Task: estimate the ωB97X-D3(BJ) result for the product complex of the gas-phase ligand exchange SiHCl3 + Al(N(CH3)2)3 → SiCl3N(CH3)2 + AlH(N(CH3)2)2 (total electron spin 0).
Answer: entropy at 298 K and 1 bar relative to the separated reactants -189.6 J/(mol K) and total Hirshfeld charge on the first reactant's atoms 0.01 e

Q: What does ωB97X-D3(BJ) give for the reactant complex of the gas-phase ligand exchange ZrF4 + Zn(C2H5)2 → Zr(C2H5)F3 + Zn(C2H5)F (singlet)?
A: The entropy at 298 K and 1 bar relative to the separated reactants is -158.3 J/(mol K) and the total Hirshfeld charge on the first reactant's atoms is -0.19 e.

Q: What does ωB97X-D3(BJ) give for the GaF2···HF product complex formed by gas-phase abstraction from GaF3 by atomic hydrogen (calculated as a doublet)?
A: The entropy at 298 K and 1 bar relative to the separated reactants is -67.7 J/(mol K), the total Hirshfeld charge on the first reactant's atoms is -0.20 e and the net spin population on the first reactant's atoms is 1.00.

Q: What does ωB97X-D3(BJ) give for the reactant complex of the gas-phase reaction Hf(CH3O)3Cp + C6H5OH → Hf(OC6H5)(CH3O)2Cp + CH3OH (singlet; second reactant: a molecular model of a phenolic hydroxyl; surface modeled: an oxidised carbon mask, or a resist)?
A: The entropy at 298 K and 1 bar relative to the separated reactants is -196.9 J/(mol K) and the total Hirshfeld charge on the first reactant's atoms is 0.06 e.

Q: What does ωB97X-D3(BJ) give for the reactant complex of the gas-phase protolysis In(CH3)3 + HCOOH → In(HCOO)(CH3)2 + CH4 (singlet)?
A: The entropy at 298 K and 1 bar relative to the separated reactants is -159.9 J/(mol K) and the total Hirshfeld charge on the first reactant's atoms is -0.12 e.

Task: estimate the ωB97X-D3(BJ) result for the reactant complex (RC) for HfI4 + SiH3OH → Hf(OSiH3)I3 + HI in the gas phase (singlet; second reactant: a molecular model of a lone silanol, in its smallest model; surface modeled: silica).
Answer: entropy at 298 K and 1 bar relative to the separated reactants -145.9 J/(mol K) and total Hirshfeld charge on the first reactant's atoms -0.14 e

Q: What does ωB97X-D3(BJ) give for the entrance-channel complex of the gas-phase RhCl(PF3)2 + N2H4 → Rh(NH2NH)(PF3)2 + HCl protolysis (total electron spin 0)?
A: The entropy at 298 K and 1 bar relative to the separated reactants is -169.5 J/(mol K) and the total Hirshfeld charge on the first reactant's atoms is -0.21 e.

Q: What does ωB97X-D3(BJ) give for the reactant complex of the gas-phase oxidative addition Pt(CH3)2 + CH3CH2I → Pt(C2H5)(CH3)2I (singlet)?
A: The entropy at 298 K and 1 bar relative to the separated reactants is -153.2 J/(mol K) and the total Hirshfeld charge on the first reactant's atoms is -0.18 e.

Task: estimate the ωB97X-D3(BJ) result for the pre-reactive complex of the abstraction MoF6 + H → MoF5 + HF in the gas phase (calculated as a doublet).
Answer: entropy at 298 K and 1 bar relative to the separated reactants -37.4 J/(mol K), total Hirshfeld charge on the first reactant's atoms 0.00 e and net spin population on the first reactant's atoms 0.01

Q: What does ωB97X-D3(BJ) give for the product complex of the gas-phase ligand exchange Ni(CH2CHCH2)Cp + SiH2Cl2 → NiCpCl + SiH2ClCH2CHCH2 (total electron spin 0)?
A: The entropy at 298 K and 1 bar relative to the separated reactants is -176.1 J/(mol K) and the total Hirshfeld charge on the first reactant's atoms is 0.25 e.

Task: estimate the ωB97X-D3(BJ) result for the reactant complex of the gas-phase addition Mo((CH3)3CN)2(N(CH3)2)2 + H2O → Mo((CH3)3CNH)((CH3)3CN)(N(CH3)2)2(OH) (total electron spin 0).
Answer: entropy at 298 K and 1 bar relative to the separated reactants -136.6 J/(mol K) and total Hirshfeld charge on the first reactant's atoms 0.07 e

Task: estimate the ωB97X-D3(BJ) result for the reactant complex (RC) for the ligand-exchange reaction SnCl2 + Al(CH3)3 → Sn(CH3)Cl + Al(CH3)2Cl in the gas phase (total electron spin 0).
Answer: entropy at 298 K and 1 bar relative to the separated reactants -152.5 J/(mol K), Sn-Al distance (additional bond between the two reactants) 2.85 Å, Sn-Al Mayer bond order (additional bond between the two reactants) 0.29 and total Hirshfeld charge on the first reactant's atoms -0.03 e

Q: What does ωB97X-D3(BJ) give for the product complex (PC) for the ligand exchange IrF6(g) + AlH(CH3)2(g) → IrHF5(g) + Al(CH3)2F(g) (spin multiplicity 4)?
A: The entropy at 298 K and 1 bar relative to the separated reactants is -123.4 J/(mol K), the F-Al distance (shorter additional bond between the two reactants) is 1.78 Å, the F-Al Mayer bond order (shorter additional bond between the two reactants) is 0.70, the F-Al distance (longer additional bond between the two reactants) is 1.92 Å, the F-Al Mayer bond order (longer additional bond between the two reactants) is 0.48 and the total Hirshfeld charge on the first reactant's atoms is -0.50 e.

Q: What does ωB97X-D3(BJ) give for the product complex of the gas-phase ligand exchange Ni(tmeda)Cl2 + AlH3 → NiH(tmeda)Cl + AlH2Cl (triplet; tmeda: tetramethylethylenediamine)?
A: The entropy at 298 K and 1 bar relative to the separated reactants is -154.7 J/(mol K), the Ni-Al distance (additional bond between the two reactants) is 2.50 Å, the Ni-Al Mayer bond order (additional bond between the two reactants) is 0.41, the Ni-H distance (additional bond between the two reactants) is 1.79 Å, the Ni-H Mayer bond order (additional bond between the two reactants) is 0.33 and the total Hirshfeld charge on the first reactant's atoms is 0.06 e.

Task: estimate the ωB97X-D3(BJ) result for the reactant complex of the gas-phase protolysis SiH3N(CH3)2 + HCl → SiH3Cl + HN(CH3)2 (singlet).
Answer: entropy at 298 K and 1 bar relative to the separated reactants -130.8 J/(mol K) and total Hirshfeld charge on the first reactant's atoms 0.16 e

Task: estimate the ωB97X-D3(BJ) result for an intermediate of the gas-phase ligand exchange Ir(acac)(CO)2 + BH3 → IrH(CO)2 + BH2OC(CH3)(CHC(CH3)(O)) (singlet, with both the old and the new bonds; acac: acetylacetonate).
Answer: entropy at 298 K and 1 bar relative to the separated reactants -134.4 J/(mol K), Ir-B distance (additional bond between the two reactants) 2.30 Å, Ir-B Mayer bond order (additional bond between the two reactants) 0.17, Ir-H distance (additional bond between the two reactants) 1.91 Å, Ir-H Mayer bond order (additional bond between the two reactants) 0.25 and total Hirshfeld charge on the first reactant's atoms 0.16 e